First-principles data

At the RPBE level, spessartine (Mn3Al2Si3O12) (remark: in its own antiferromagnetic order) shows a net magnetic moment of 0.00 μB/atom.
At the r²SCAN+rVV10, corrected for spin-orbit coupling level, Ba3ThSe7 (space group Imm2) shows a formation energy of -1.92 eV/atom.